At the DFT-r2SCAN level, a Ga atom (with a share of the trapped electrons; neighbours O at 1.84, 1.96 and 2.15 Å; nearest metal In at 2.84 Å; 1.49 Å from the defect) at an O vacancy (charge 0; the missing O was bonded to 1 In and 2 Ga; nearest metals Ga at 1.5 Å, In at 1.9 Å, Ga at 2.4 Å, Ga at 3.3 Å and Ga at 3.7 Å) in amorphous oxide with a metal composition of In:Ga:Zn = 2:3:1 (remark: not checked against measurements; a learned potential made the glass; with the core hole its sign may differ) shows an initial-state contribution to the Ga 1s binding energy shift from the average over Ga atoms in the defect-free film of -0.01 eV and an initial-state contribution to the Ga 1s binding energy shift, referenced to the same atom with no defect present of 0.06 eV.